Simulation summary

We ran r²SCAN+SOC on Sr5Sn2As6 (space group Pbam) and found that its valence-band spin-splitting energy is 0.00 meV, its valence-band linear Rashba/Dresselhaus spin-splitting coefficient is 0.00 eV Å, its spin splitting of the conduction band is 0.00 meV and its k-linear conduction-band spin-splitting coefficient is 0.00 eV Å.

When RbLi2ScSb2 (space group P-3m1) is calculated with r²SCAN+SOC, the valence-band spin-splitting energy is 0.00 meV, the valence-band linear Rashba/Dresselhaus spin-splitting coefficient is 0.00 eV Å, the spin splitting of the conduction band is 0.00 meV and the k-linear conduction-band spin-splitting coefficient is 0.00 eV Å.